Q: What does rev-vdW-DF2 give for the reaction Ta(N(CH3)2)2(NH2)* → Ta(N(CH3)2)2* + NH2* on N-terminated ε-TaN(10-11)?
A: The TS Ta···N distance (bond cleavage) is 2.89 Å, the ν<sub>imag</sub> of the transition state (magnitude, slab frozen) is 150 cm^-1, the Bader charge on the adsorbate in the transition state (net) is 0.19 e and the change in forward activation energy on including zero-point energy is -0.04 eV.